Computed values

| Formula | System | Functional | Remark | Result |
|---|---|---|---|---|
| Si–N bond cleavage in the silicon oxynitride cluster model Si(NHSiH₃)(OSiH₃)(OH)-NHSiH₃ by H₃PO₄ in aqueous solution | 3 additional explicit water molecules, 1 M etchant, associative mechanism | r2SCAN-D4/SMD//B3LYP-D4 | this method missed its lab check; ωB97M-V's Si-N barriers are far below those from measured etch rates | Gibbs energy barrier at 25 °C (largest rise from the reactants or any minimum reached first) 43.6 kJ/mol; log10 of the Eyring rate per bond in s⁻¹ (25 °C, 1 mol/L of etchant) 5.2 |
| the aqueous cleavage of the Si-Sn bond of SiH2(OH)-SnH3 (a cluster model of SiGeSn) by HF | 3 further explicit waters, etchant at 1 mol/L, an alternative to the lowest path found, direct path with no adduct | r2SCAN-D4/SMD//B3LYP-D4 | this method missed its lab check | Gibbs energy barrier at 25 °C (largest rise from the reactants or any minimum reached first) 51.9 kJ/mol |
| the aqueous cleavage of the Ga-As bond of Ga(OH)2(H2O)-AsH2 (a cluster model of GaAs) by H2SO4 | 3 further explicit waters, etchant at 1 mol/L, its parts already together, a path on which the metal first binds the new group | r2SCAN-D4/SMD//B3LYP-D4 | this method missed its lab check; the metal has fewer neighbors than in many solids, so may react far more easily than its film; the metal may hold too few waters; ωB97M-V's barriers on metals are below measured ones | Gibbs energy barrier at 25 °C (largest rise from the reactants or any minimum reached first, even off the path) 58.5 kJ/mol; log10 of the Eyring rate per bond in s⁻¹ (25 °C, 1 mol/L of preassociated etchant) 2.6 |
| the aqueous cleavage of the Si-N bond of SiH2(NH2)-NHSiH3 (a cluster model of hydrogen-rich nitride or polysilazane) by H3PO4 | 3 further explicit waters, etchant at 1 mol/L, associative path | r2SCAN-D4/SMD//B3LYP-D4 | this method missed its lab check; probably overstates the barrier, as another protonated group would leave first; ωB97M-V's Si-N barriers are far below those from measured etch rates | Gibbs energy barrier at 25 °C (largest rise from the reactants or any minimum reached first) 28.8 kJ/mol; log10 of the Eyring rate per bond in s⁻¹ (25 °C, 1 mol/L of etchant) 7.7 |
| Si-N bond breaking by aqueous N(CH₃)₄⁺/OH⁻ etchant in the Si nitride model cluster Si(NH₂)₃-N(SiH₃)₂ | 1 M pre-complexed etchant, +3 explicit H2O, associative route | PBE0-D3(BJ)/SMD//B3LYP-D4 | this method missed its lab check; ωB97M-V's Si-N barriers are far below those from measured etch rates | Gibbs energy barrier at 25 °C (largest rise from the reactants or any minimum reached first) 54.8 kJ/mol; log10 of the Eyring rate per bond in s⁻¹ (25 °C, 1 mol/L of preassociated etchant) 3.2 |
| the aqueous cleavage of the Nb-O bond of NbO(OH)2-ONbO(OH)2 (a cluster model of Nb2O5) by HF2⁻ | 3 further explicit waters, etchant at 1 mol/L, a path on which the metal first binds the new group | LC-ωPBE-D3(BJ)/SMD//B3LYP-D4 | this method missed its lab check; the metal has fewer neighbors than in many solids, so may react far more easily than its film; the metal may hold too few waters; ωB97M-V's barriers on metals are below measured ones; forms with a further bridge, which can be much lower, were left out | Gibbs energy barrier at 25 °C (largest rise from the reactants or any minimum reached first) 43.4 kJ/mol; log10 of the Eyring rate per bond in s⁻¹ (25 °C, 1 mol/L of etchant) 5.2 |
| Si–O bond-breaking reaction of HF with the tin silicate cluster Si(OH)₃-OSn(OH)₃ in water | explicit solvation by 3 further H2O, 1 mol dm⁻³ etchant, associative mechanism as an alternative to the lowest route found | ωB97M-V/SMD//B3LYP-D4 | this method missed its lab check; the metal has fewer neighbors than in many solids, so may react far more easily than its film; the metal may hold too few waters; forms with a further bridge, which can be much lower, were left out | Gibbs energy barrier at 25 °C (largest rise from the reactants or any minimum reached first) 64.0 kJ/mol |
| aqueous reaction SiF₃-NHSiH₃ + H₃PO₄ + H₃O⁺ (Si–N cleavage, silicon nitride cluster model) | extra explicit H2O: 3, etchant: 1 mol/L, preassociated, mechanism: associative, path: alternative to lowest found | LC-ωPBE-D3(BJ)/SMD//B3LYP-D4 | this method missed its lab check; ωB97M-V's Si-N barriers are far below those from measured etch rates | Gibbs energy barrier at 25 °C (largest rise from the reactants or any minimum reached first) 65.7 kJ/mol |
| aqueous-phase Si–O bond cleavage by H2O in a Si(CH₃)₂(OH)-OSi(OH)₃ cluster model of low-k organosilicate glass | associative reaction in pure water with 3 more waters included explicitly, alternative to the lowest route found | ωB97M-V/SMD//B3LYP-D4 | this method missed its lab check | Gibbs energy barrier at 25 °C (largest rise from the reactants or any minimum reached first) 132.0 kJ/mol |
| Si–Si bond cleavage in the silicon cluster model Si(OH)₃-SiH₃ by HF and H₃O⁺ in aqueous solution | extra explicit H2O: 3, etchant: 1 mol/L, preassociated, mechanism: associative, path: alternative to lowest found | DLPNO-CCSD(T)/CBS//B3LYP-D4 plus ωB97M-V/SMD solvation | this method missed its lab check | Gibbs energy barrier at 25 °C (largest rise from the reactants or any minimum reached first) 107.0 kJ/mol |
| aqueous cleavage of the Si-Si bond of SiH3-SiH3 (a cluster model of silicon) by F⁻ with NH4⁺ | 3 further explicit waters, etchant at 1 mol/L, its parts already together, a second alternative to the lowest path found, associative path | LC-ωPBE-D3(BJ)/SMD//B3LYP-D4 | this method missed its lab check | Gibbs energy barrier at 25 °C (largest rise from the reactants or any minimum reached first) 117.1 kJ/mol |
| cleavage of the Ti–O bond by HCl in water for the Ti(OH)₂F-OTi(OH)₃ cluster model of TiO₂ | 1 M pre-complexed etchant, +3 explicit H2O, new metal-ligand bond forms first | ωB97M-V/C-PCM//B3LYP-D4 | this method missed its lab check; the metal has fewer neighbors than in many solids, so may react far more easily than its film; the metal may hold too few waters; ωB97M-V's barriers on metals are below measured ones; forms with a further bridge, which can be much lower, were left out | Gibbs energy barrier at 25 °C (largest rise from the reactants or any minimum reached first) 39.7 kJ/mol; log10 of the Eyring rate per bond in s⁻¹ (25 °C, 1 mol/L of preassociated etchant) 5.8 |
| aqueous Ge-Si scission with OH⁻ as the etching species (GeH(GeH₃)(SiH₃)-SiH₃ cluster for SiGe) | 1 M etchant, +3 explicit H2O, direct reaction, no adduct formed | LC-ωPBE-D3(BJ)/SMD//B3LYP-D4 | this method missed its lab check; ωB97M-V's barriers for Ge and SiGe are far above those from measured etch rates | Gibbs energy barrier at 25 °C (largest rise from the reactants or any minimum reached first) 143.0 kJ/mol; log10 of the Eyring rate per bond in s⁻¹ (25 °C, 1 mol/L of etchant) -12.3 |
| the aqueous oxidation of the Si-Si bond of SiH-Si across the dimer of a nine-atom cage cut from Si(100) and capped with H (a cluster model of silicon) by H2O2 | 3 further explicit waters, etchant at 1 mol/L, an alternative to the lowest path found, one-step oxidation | ωB97M-V/C-PCM//B3LYP-D4 | this method missed its lab check | Gibbs energy barrier at 25 °C (largest rise from the reactants or any minimum reached first) 140.7 kJ/mol |
| aqueous cleavage of the Si-Si bond of Si(SiH3)(CH3)(OH)-SiH3 (a cluster model of silicon with carbon) by HF | 3 additional explicit H₂O, etchant at 1 mol L⁻¹, alternative pathway (direct, no adduct) rather than the lowest found | LC-ωPBE-D3(BJ)/SMD//B3LYP-D4 | this method missed its lab check | Gibbs energy barrier at 25 °C (largest rise from the reactants or any minimum reached first) 108.9 kJ/mol |
| H₂F₃⁻-induced Si–Si cleavage of Si(SiH₃)₂(OH)-SiH₃ in water (cluster model for Si) | explicit solvation by 3 further H2O, 1 mol dm⁻³ etchant, associative mechanism as an alternative to the lowest route found | ωB97M-V/SMD//B3LYP-D4 | this method missed its lab check | Gibbs energy barrier at 25 °C (largest rise from the reactants or any minimum reached first) 84.9 kJ/mol |